PBE0 predicts that Mg₃Nb₂O₈ (P2/c, #13) (remark: without LO-TO splitting) has a top zone-centre optical mode of 811 cm-1.
HSE predicts that BaAuTiTaO₆ (F-43m, #216) (remark: without LO-TO splitting) has a top zone-centre optical mode of 864 cm-1.